First-principles data

A (001)-oriented surface of ZnSb2 (space group #205) (6.6 Å film) was studied in r²SCAN+D4, where its γ_surf equals 0.35 J/m².
The (100) surface of Ge4S3Se5 (space group C2) (15.3 Å film) was studied in PET-OMat-S (machine-learned potential), where its γ_surf equals 0.29 J/m².
Within GGA-PBE, a (010)-oriented surface of HfMoSi (space group #62) (5.2 Å film) (remark: doubtful: it includes the strain energy of another functional's geometry) is found to have a γ_surf of 2.64 J/m².
Within r²SCAN+rVV10, the (001) surface of Sr2HfZrO6 (space group P21/c) (11.7 Å film) (remark: doubtful: it includes the strain energy of another functional's geometry) is found to have a γ_surf of 1.59 J/m².
A (11-20)-oriented surface of NiFe (space group #187) (3.7 Å film) was studied in GGA-PBEsol, where its γ_surf equals 2.60 J/m².
Within GGA-PBE, a (010)-oriented surface of PtNiSi2 (space group #26) (17.6 Å film) is found to have a γ_surf of 1.97 J/m².
Within GGA-PBE, a (010)-oriented surface of fergusonite YNbO4 (16.4 Å film) (remark: doubtful: it includes the strain energy of another functional's geometry) is found to have a γ_surf of 1.17 J/m².
The (111) surface of cubic SrF2 (space group Fm-3m) (13.5 Å film) was studied in rev-vdW-DF2 (remark: doubtful: it includes the strain energy of another functional's geometry), where its γ_surf equals 0.48 J/m². In experiments on it, the surface energy is 0.356 J/m² (single crystal, (111) face, cleavage).
A (100)-oriented surface of ordered Sc0.6Al0.4N (space group #12) (4.4 Å film) was studied in MACE-MPA-0 (machine-learned potential), where its γ_surf equals 2.66 J/m².
A (11-20)-oriented surface of rhombohedral LiNbO3 (space group #161) (10.4 Å film) was studied in MACE-MPA-0+D3(BJ) (machine-learned potential), where its γ_surf equals 1.30 J/m².
Within GGA-PBEsol, a (010)-oriented surface of FeNiGe2 (space group #31) (16.4 Å film) (remark: doubtful) is found to have a γ_surf of 2.57 J/m².
Within EAM (force field), a (10-11)-oriented surface of Co2Ni2Cu (space group #166) (6.4 Å film) is found to have a γ_surf of 2.06 J/m².
Within LDA (VWN), the (111) surface of Ni (space group Fm-3m) (4.1 Å film) (remark: doubtful: it includes the strain energy of another functional's geometry) is found to have a γ_surf of 2.48 J/m². When Ni (Fm-3m) is measured, the mean surface energy is 1.94 J/m² (at melting point, in vacuum, zero creep).
Within GGA-PBEsol, the (11-20) surface of 2H-CuInO2 (space group P63/mmc) (8.3 Å film) is found to have a γ_surf of 0.95 J/m².
The (001) surface of rock-salt ScBi (space group Fm-3m) (15.0 Å film) was studied in SevenNet-0 (machine-learned potential), where its γ_surf equals 0.50 J/m².
Within GGA-PBE, a (11-20)-oriented surface of ordered Hf0.5Zr0.5N (space group #187) (6.3 Å film) (remark: doubtful: it includes the strain energy of another functional's geometry) is found to have a γ_surf of 2.47 J/m².